Simulation summary

* Ta3Cu in Pm-3n: DFT (LDA) (remark: without LO-TO splitting) highest-frequency Γ mode without LO–TO splitting 250 cm^-1